Calculated properties

Formula; Symmetry; Method; ΔE_f [eV atom⁻¹]
Ag3ScCa2; P4/mmm; HSE06 hybrid DFT; -0.25